alpha-quartz germanium oxide, aluminum-yttrium pair (AlGe–YGe), charge -1, spin 1/2, about C1 symmetry, nucleus: O with 1 Ge at 1.71 Å and 1 Al at 1.72 Å, 2.62 Å from the atom with the most spin by PBEsol on HSE06 geometries -> isotropic ¹⁷O hyperfine coupling a -5.92 MHz, axial ¹⁷O hyperfine coupling b (A∥ = a + 2b) -20.6 MHz, quadrupole coupling eQVzz/h of ¹⁷O -4.80 MHz, net spin on the atom (in its Voronoi cell) 0.130 electrons
monoclinic ZrO2 in P21/c, Si on Zr's site next to Ta on Zr's site, charge 0, spin 1/2, about C1 symmetry, nucleus: O with 1 Si at 1.67 Å and 2 Zr at 2.12 to 2.20 Å, 1.67 Å from the atom with the most spin by r²SCAN on HSE06 geometries (remark: this charge is never the stable one; in a test radical the isotropic part was over 25% off the all-electron value) -> isotropic ¹⁷O hyperfine coupling a -49.0 MHz, axial ¹⁷O hyperfine coupling b (A∥ = a + 2b) -9.03 MHz
anatase TiO2 in I41/amd, Cr on Ti's site, charge +1, spin 1/2, about Cs symmetry, nucleus: O with 1 Cr at 1.63 Å and 2 Ti at 2.24 to 2.35 Å, 1.63 Å from the atom with the most spin by r²SCAN on HSE06 geometries (remark: in a test radical the isotropic part was over 25% off the all-electron value) -> isotropic ¹⁷O hyperfine coupling a 15.7 MHz, axial ¹⁷O hyperfine coupling b (A∥ = a + 2b) 8.28 MHz
monoclinic HfO2 in P21/c, Y on Hf's site next to interstitial Cu, charge +1, spin 1/2, about C1 symmetry, nucleus: O with 1 Cu at 1.92 Å and 3 Hf at 2.14 to 2.21 Å, 1.92 Å from the atom with the most spin by r²SCAN on HSE06 geometries (remark: in a test radical the isotropic part was over 25% off the all-electron value) -> isotropic ¹⁷O hyperfine coupling a -44.0 MHz, axial ¹⁷O hyperfine coupling b (A∥ = a + 2b) -18.5 MHz
alpha-Al2O3 in R-3c, Pd on Al's site, charge 0, spin 1/2, about C1 symmetry, nucleus: O with 3 Al at 1.80 to 1.92 Å and 1 Pd at 2.10 Å, 2.1 Å from the atom with the most spin by DD-PBE0 on HSE06 geometries -> isotropic ¹⁷O hyperfine coupling a -83.9 MHz, axial ¹⁷O hyperfine coupling b (A∥ = a + 2b) -23.6 MHz, quadrupole coupling eQVzz/h of ¹⁷O 2.52 MHz, net spin on the atom (in its Voronoi cell) 0.131 electrons
ordered Hf0.5Zr0.5O2 in Pc, #7, nitrogen-titanium pair (NO–TiHf), polar orthorhombic phase, Hf and Zr in alternate (001) planes, charge 0, spin 1/2, on the O site with 2 Hf and 1 Zr at a mean 2.11 Å, about C1 symmetry, nucleus: O with 2 Zr at 2.03 to 2.15 Å and 1 Hf at 2.14 Å, 2.88 Å from the atom with the most spin by HSE06 (remark: this charge is never the stable one) -> isotropic ¹⁷O hyperfine coupling a -6.82 MHz, axial ¹⁷O hyperfine coupling b (A∥ = a + 2b) -3.07 MHz, quadrupole coupling eQVzz/h of ¹⁷O 1.88 MHz, field-gradient asymmetry η 0.83, net spin on the atom (in its Voronoi cell) 0.017 electrons, net s spin on the atom (in its PAW sphere) 0.001 electrons
wurtzite aluminium nitride, hafnium-oxygen pair (HfAl–ON), charge -1, spin 1/2, about Cs symmetry, nucleus: O with 3 Al at 1.78 to 1.94 Å and 1 Hf at 2.08 Å, part of the defect, 2.08 Å from the atom with the most spin by DD-PBE0 on HSE06 geometries -> isotropic ¹⁷O hyperfine coupling a 3.76 MHz, axial ¹⁷O hyperfine coupling b (A∥ = a + 2b) -3.43 MHz, quadrupole coupling eQVzz/h of ¹⁷O 2.63 MHz, net spin on the atom (in its Voronoi cell) 0.021 electrons
zircon-type hafnium(IV) silicate, yttrium-hydrogen pair (Y_Hf–H_i), charge -1, spin 1/2, about C1 symmetry, nucleus: O with 1 Si at 1.63 Å, 1 Hf at 2.09 Å and 1 Y at 2.41 Å, 1.9 Å from the atom with the most spin by DD-PBE0 on HSE06 geometries (remark: this charge is never the stable one) -> isotropic ¹⁷O hyperfine coupling a -60.1 MHz, axial ¹⁷O hyperfine coupling b (A∥ = a + 2b) -24.0 MHz, quadrupole coupling eQVzz/h of ¹⁷O -3.27 MHz, net spin on the atom (in its Voronoi cell) 0.135 electrons
monoclinic gallia, aluminum-lithium pair (AlGa–LiGa), charge +1, spin 3/2, on the Ga site with 4 O at a mean 1.84 Å and the Ga site with 6 O at a mean 2.00 Å, about C1 symmetry, nucleus: O with 2 Ga at 1.90 to 2.01 Å and 1 Li at 1.92 Å, 2.97 Å from the atom with the most spin by PBEsol on HSE06 geometries (remark: the ground state is unsure) -> isotropic ¹⁷O hyperfine coupling a -11.0 MHz, axial ¹⁷O hyperfine coupling b (A∥ = a + 2b) -31.9 MHz, quadrupole coupling eQVzz/h of ¹⁷O -7.96 MHz, net spin on the atom (in its Voronoi cell) 0.640 electrons
wurtzite zinc oxide, technetium incorporated on the zinc sublattice, charge +1, spin 2, about Cs symmetry, nucleus: O with 3 Zn at 2.02 to 2.04 Å and 1 Tc at 2.05 Å, 2.05 Å from the atom with the most spin by DD-PBE0 on HSE06 geometries -> isotropic ¹⁷O hyperfine coupling a -0.52 MHz, axial ¹⁷O hyperfine coupling b (A∥ = a + 2b) 2.15 MHz, quadrupole coupling eQVzz/h of ¹⁷O -1.38 MHz, net spin on the atom (in its Voronoi cell) 0.102 electrons
tetragonal strontium titanium oxide in I4/mcm, #140, vanadium at the titanium position, charge 0, spin 1/2, about C1 symmetry, nucleus: O with 2 Ti at 1.90 to 2.00 Å and 2 Sr at 2.69 to 2.72 Å, 4.29 Å from the atom with the most spin, mean of 2 alike by DD-PBE0 on HSE06 geometries (remark: some of the distortion may be the host's own) -> isotropic ¹⁷O hyperfine coupling a -0.23 MHz, axial ¹⁷O hyperfine coupling b (A∥ = a + 2b) -0.55 MHz, quadrupole coupling eQVzz/h of ¹⁷O -1.04 MHz, net spin on the atom (in its Voronoi cell) 0.003 electrons
α-quartz silicon(IV) oxide, hafnium-sodium pair (Hf_Si–Na_i), charge 0, spin 1/2, about C1 symmetry, nucleus: O with 1 Si at 1.60 Å and 1 Hf at 1.95 Å, 1.95 Å from the atom with the most spin by HSE06 (remark: this charge is never the stable one) -> isotropic ¹⁷O hyperfine coupling a -8.95 MHz, axial ¹⁷O hyperfine coupling b (A∥ = a + 2b) -2.14 MHz, quadrupole coupling eQVzz/h of ¹⁷O -2.64 MHz, field-gradient asymmetry η 0.19, net spin on the atom (in its Voronoi cell) 0.050 electrons, net s spin on the atom (in its PAW sphere) 0.001 electrons
bixbyite indium sesquioxide in Ia-3, #206, gallium-fluorine pair (Ga_In–F_i), charge 0, spin 1/2, on the In site with 6 O at a mean 2.18 Å, about C1 symmetry, nucleus: O with 1 Ga at 2.12 Å and 3 In at 2.16 to 2.21 Å, 2.49 Å from the atom with the most spin by r²SCAN on HSE06 geometries (remark: in a test radical the isotropic part was over 25% off the all-electron value) -> isotropic ¹⁷O hyperfine coupling a -29.5 MHz, axial ¹⁷O hyperfine coupling b (A∥ = a + 2b) -22.0 MHz
cubic yttrium(III) oxide, zinc at the yttrium position (ZnY), charge 0, spin 1/2, on the Y site with 6 O at a mean 2.28 Å, about C1 symmetry, nucleus: O with 1 Zn at 2.21 Å and 3 Y at 2.29 to 2.33 Å, 2.95 Å from the atom with the most spin by DD-PBE0 on HSE06 geometries (remark: a lower, rearranged state exists) -> isotropic ¹⁷O hyperfine coupling a -6.36 MHz, axial ¹⁷O hyperfine coupling b (A∥ = a + 2b) -7.38 MHz, quadrupole coupling eQVzz/h of ¹⁷O -3.22 MHz, net spin on the atom (in its Voronoi cell) 0.042 electrons
rocksalt magnesium monoxide, sodium-vacancy pair (NaMg–VMg), charge 0, spin 3/2, about Cs symmetry, nucleus: O with 5 Mg at 2.04 to 2.08 Å, 3.05 Å from the atom with the most spin, mean of 2 alike by DD-PBE0 on HSE06 geometries -> isotropic ¹⁷O hyperfine coupling a -4.52 MHz, axial ¹⁷O hyperfine coupling b (A∥ = a + 2b) -3.45 MHz, quadrupole coupling eQVzz/h of ¹⁷O -0.56 MHz, net spin on the atom (in its Voronoi cell) 0.079 electrons
hexagonal La2O3 in P-3m1, Ni on La's site, charge -2, spin 1/2, about C1 symmetry, nucleus: O with 1 Ni at 1.94 Å and 3 La at 2.37 to 2.43 Å, 1.94 Å from the atom with the most spin, mean of 2 alike by r²SCAN on HSE06 geometries (remark: in a test radical the isotropic part was over 25% off the all-electron value) -> isotropic ¹⁷O hyperfine coupling a -4.23 MHz, axial ¹⁷O hyperfine coupling b (A∥ = a + 2b) -3.64 MHz